Calculated properties

[GFN1-xTB (tight binding)] hexagonal diamond tin in P6₃/mmc, #194, -1.5% biaxial strain in the (0001) plane: strain energy Es = 5.002 meV per atom, mean in-plane normal stress in the tension-positive convention = -1.584 GPa